Calculated properties

| formula | symmetry | system | functional | surface energy of the lowest termination of (001) at the Bi-rich limit [J/m²] | work function of the lowest termination of (001) at the Bi-rich limit [eV] |
|---|---|---|---|---|---|
| Ga2BiAs | P-4m2 | face: (0 0 1), rich: Bi | r2SCAN+rVV10 | 0.62 | 5.00 |